crystal, symmetry, case, method, remark, result
orthorhombic Ta3N5, -, interstitial palladium atom, r2SCAN with HSE06 band edges, a lower state may be missing; such peaks were too low in GaN, PL peak position for radiative hole capture by the 0 charge state 0.81 eV
2H-MoTe2, "P63/mmc, No. 194", interstitial nitrogen atom, r2SCAN+rVV10 with HSE06 band edges, a lower state may be missing; such peaks were too low in GaN, "free-to-bound emission peak (radiative electron capture, initial q = +1) 0.63 eV"
YAl3N4, "Cm, No. 8", "rhenium replacing yttrium, alloy with an ordered atomic arrangement", r2SCAN with HSE06 band edges, such peaks were too low in GaN, PL peak position for radiative hole capture by the +1 charge state 1.32 eV
InAl7N8, Cm, "B on In's site, an ordered alloy", r2SCAN with HSE06 band edges + a polaron self-interaction correction, such peaks were too low in GaN, "free-to-bound emission peak (radiative electron capture, initial q = +1) 2.45 eV"